DFT results

a free-standing (112) film of 6 cation layers cut from anatase (I41/amd) TiO2, with 1 × (3 O replaced by 2 N) on each face per 29 Å² cell; HSE06 on r2SCAN+rVV10 geometries (remark: not checked against measurements; these methods wrongly put other TiO2 phases below rutile); energy relative to the bulk rutile (P42/mnm) phase and free NH3 and H2O at 0 K 1006.6 meV per cation; energy of the parent bulk crystal relative to bulk rutile (P42/mnm) -91.7 meV per cation